monoclinic RbNaZnTe<sub>2</sub> (C2/c, monoclinic) | r2SCAN+rVV10 | lowest Γ-point optical vibrational wavenumber: 26 1/cm | frequency of the highest optical mode at the Γ point (LO–TO splitting included): 206 1/cm
elpasolite CLLC (Fm-3m, cubic) | r2SCAN+rVV10 | volume per atom: 29.9 Å^3/atom
monoclinic chromium(III) sulfide (C2/m, monoclinic) | r2SCAN+rVV10 | largest principal effective mass of holes: 0.96 m0 | separation ΔE between the top valence band and the next lower band at the hole band edge: 0.45 eV | minimum interband spacing to the next-higher band over near-edge electron states: 0.63 eV | minimum splitting between the top two valence bands near the VBM: 0.03 eV
B19 MoRh | DFT-LDA | TDDFT absorption depth at 30.4 nm: 6.1 nm | TDDFT absorption depth at 58.4 nm: 4.6 nm | TDDFT reflectance at 30.4 nm: 4.43 % | TDDFT reflectance at 58.4 nm: 31.4 %
CsLiF2 (C2/c) | hybrid DFT (HSE06) | calculated band gap E<sub>g</sub>: 8.56 eV
rhombohedral Ca<sub>2</sub>CoMnO<sub>6</sub> (R-3, rhombohedral) | r2SCANh | enthalpy of formation: -2.23 eV atom⁻¹
zircon lutetium orthovanadate | DFT (r2SCAN) | ρ<sub>calc</sub>: 6.29 g/cm³ | decomposition energy ΔE<sub>d</sub> (compound minus competing phases): -196 meV atom⁻¹ | E<sub>coh</sub>: 6.64 eV atom⁻¹ [experimental value: density 6.23 g/cm³ (zircon type)]
hexagonal calcium monofluorophosphate (P6<sub>3</sub>mc, hexagonal) | DFT (r2SCAN) | ρ<sub>calc</sub>: 2.67 g/cm³ | E<sub>coh</sub>: 5.53 eV atom⁻¹
tetragonal RbBiTi<sub>2</sub>O<sub>6</sub> (P4mm, tetragonal) | at 0 K, PBEsol | largest clamped electro-optic coefficient: 32.92 pm/V | maximum n³r (clamped): 458.4 pm/V | maximum clamped n³r/ε (ε along the applied field): 13.46 pm/V
monoclinic LiCoF<sub>4</sub> (P2<sub>1</sub>/c, monoclinic) | harmonic phonons (r2SCAN+U, with PBEsol+U's Born charges) | lowest ω<sub>opt</sub>(Γ) (r2SCAN+U, < 0 if imaginary): 62 1/cm | max. phonon frequency at q = 0 (r2SCAN+U, without NAC): 596 1/cm | lowest vibrational frequency among modes that double the unit cell (r2SCAN with Hubbard U, negative for an unstable mode): 67 1/cm | r2SCAN+U most negative phonon frequency (0 if no imaginary modes): 0 1/cm | phonon ω<sub>max</sub> (r2SCAN+U): 667 1/cm | average phonon frequency (r2SCAN+U): 302 1/cm
tetragonal MgMnHf<sub>2</sub>N<sub>4</sub> (I-4m2, tetragonal) | DFT (r2SCAN) | shear modulus of elasticity: 144 GPa | Young's modulus: 346 GPa
orthorhombic LiCaP (Pnma, orthorhombic) | r2SCAN+rVV10 | electron large-polaron effective mass: 0.613 m0 | electron Fröhlich coupling constant α: 1.12 | large-polaron binding energy E<sub>p</sub> (electrons): 46.3 meV | Fröhlich hole–LO-phonon coupling constant α: 0.94 | E<sub>b</sub> of the large hole polaron: 39.0 meV | ⟨ħω_LO⟩: 41 meV
zinc-blende CuCl (F-43m) | r2SCAN+rVV10 | static dielectric constant: 6.6 [experimental value: static permittivity 7.5 (cubic -43m, single crystal)]
cubic gallium monochloride (Fm-3m, cubic) | vdW-DF3-opt2 | enthalpy of formation: -0.85 eV atom⁻¹
tetragonal TiAu<sub>4</sub> (I4/m, tetragonal) | DFT (r2SCAN) | volume per atom: 17.0 Å^3/atom
rhombohedral LiIrS<sub>2</sub> (R-3m, rhombohedral) | hybrid DFT (HSE06) | calculated E<sub>g</sub> (direct): 2.27 eV